DFT results

In-Ga-Zn oxide (amorphous, 3:2:1 metal atomic ratio), In atom (bonded to 5 O and 1 H; to 5 O without the defect; 2.22 Å from the defect) at an O vacancy holding one H (charge -1; as H on metal; the missing O was bonded to 2 In, 1 Ga and 1 Zn; nearest metals Ga at 1.9 Å, Zn at 2.1 Å, In at 2.2 Å, In at 2.4 Å and In at 3.6 Å) by r²SCAN (remark: such values missed their lab check, which had only other elements; a learned potential made the glass; it may ionize in a larger cell; metals trap two of the electrons, and in HSE06 such forms are almost never as stable as charge +1) → quadrupole coupling C_Q of ¹¹⁵In -288 MHz, field-gradient asymmetry η 0.38
amorphous In-Zn oxide (In:Zn = 2:1), In atom (bonded to 5 O; 3.75 Å from the defect) at an O vacancy holding one H (charge +1; as H on metal; the missing O was bonded to 3 In and 1 Zn; nearest metals In at 1.9 Å, In at 2.3 Å, In at 2.3 Å, Zn at 2.7 Å and In at 3.3 Å) by HSE06 on r2SCAN geometries (remark: such values missed their lab check, which had only other elements; a learned potential made the glass) → quadrupole coupling C_Q of ¹¹⁵In 183 MHz
amorphous In2O3, In atom (bonded to 6 O; 3.95 Å from the defect) at an O vacancy holding one H (charge +1; as H on metal; the missing O was bonded to 4 In; nearest metals In at 2.1 Å, In at 2.1 Å, In at 2.4 Å, In at 2.5 Å and In at 3.5 Å) by HSE06 on r2SCAN geometries (remark: such values missed their lab check, which had only other elements; a learned potential made the glass) → quadrupole coupling C_Q of ¹¹⁵In -100 MHz
In-Ga-O in the amorphous phase (In:Ga at. ratio 2:1), In atom (neighbours O at 2.11, 2.14, 2.22, 2.25, 2.28 and 2.29 Å; nearest metal Ga at 3.14 Å; 2.23 Å from the defect) at an O vacancy (charge +2; the missing O was bonded to 2 In and 1 Ga; nearest metals In at 2.2 Å, In at 2.2 Å, Ga at 2.9 Å, In at 3.1 Å and Ga at 3.2 Å) by LAK on r2SCAN geometries (remark: such values missed their lab check, which had only other elements; a learned potential made the glass) → quadrupole coupling C_Q of ¹¹⁵In 185 MHz, field-gradient asymmetry η 0.73
In-Ga-O in the amorphous phase (In:Ga at. ratio 3:1), In atom (bonded to 6 O; 2.74 Å from the defect) at interstitial H (charge -1; as H on metal; nearest metals In at 1.8 Å, Ga at 2.1 Å, In at 2.7 Å, In at 2.9 Å and In at 3.3 Å) by LAK on r2SCAN geometries (remark: such values missed their lab check, which had only other elements; a learned potential made the glass; usually not the lowest form at this charge) → quadrupole coupling C_Q of ¹¹⁵In 311 MHz
In-Ga-Zn oxide (amorphous, 3:1:1 metal atomic ratio), In atom (bonded to 5 O at 2.06 to 2.41 Å), defect-free, melt-quenched sample 7 by r²SCAN (remark: such values missed their lab check, which had only other elements; a learned potential made the glass; the sign means little, as η is near 1) → quadrupole coupling C_Q of ¹¹⁵In 236 MHz, field-gradient asymmetry η 0.99